Simulation summary

Q: What does HSE06 hybrid DFT give for Ca4Cu3AuGa2 (Cm, #8)?
A: The V/N is 21.9 Å³ per atom.

Task: estimate the GGA-PBEsol result for Ti6Ga2BC (Fm-3m, #225).
Answer: V/N 14.4 Å³ per atom